Simulation summary

## thermal ALD of Ru on Ru(0001) from Ru(hfac)2(CO)2, then N2O, doses: 10 Pa for 2 s then 100 Pa for 10 s, with 5 s purges, hfac: hexafluoroacetylacetonate
a mean-field microkinetic model on rev-vdW-DF2 (worse than guessing on published processes) results
remark: this model missed its lab check; the model has no sink for the precursor's carbon, so any that stays limits growth; no growth of Ru, with solid RuO2 favoured; that may be false, as this functional puts deposition too far uphill
net Ru growth per cycle (200 °C): 0.00 atoms/nm²
net Ru growth per cycle (300 °C): 0.00 atoms/nm²
net Ru growth per cycle (400 °C): 0.00 atoms/nm²